Simulation summary

r2SCAN gives the (001) facet of Ca3TaN3 [#63] (film 5.1 angstroms in thickness) a surface formation energy of 0.79 J/m^2.
MACE-MPA-0 (machine-learned potential) gives V3Cr2Al2 [#166] a C44 of 65.05 GPa, a Poisson's ratio (Voigt–Reuss–Hill average) of 0.296, a longitudinal acoustic velocity (polycrystalline average) of 6.649 km/s, a transverse sound velocity vt of the polycrystalline aggregate of 3.577 km/s and a Debye temperature from elastic constants of 499.6 K.
r2SCAN gives the (010) facet of ordered In0.4Ga0.6As0.2Sb0.8 [#44] (film 6.6 angstroms in thickness) a surface formation energy of 0.56 J/m^2.
r2SCAN predicts that the (11-20) surface of Al4PAsSb2 [P3m1] (6.2 Å film) has a theoretical E_gap of 0.94 eV.
SG4 predicts that the (11-20) facet of ordered TaW0.5Mo0.5C2 [#156] (film 5.9 angstroms in thickness) has an electronic density of states near the Fermi level (within about 0.2 eV) of 0.653 states/eV per atom.
r²SCAN-L predicts that a neutral C interstitial in Ti2AlSn [P4/mmm] (32-atom cell, from the pure elements) (remark: doubtful: it includes the strain energy of another functional's geometry) has an E_f of -0.54 eV.
r2SCAN gives W2TiMoSi4 [Pmm2] a unit-cell parameter a of 3.152 Å, a unit-cell edge length b of 7.365 Å and a c-axis length of 10.19 Å.
PBEsol predicts that the (001) surface of Na2TiO3 [C2/c] (7.5 Å film) has a surface formation energy of 0.93 J/m^2.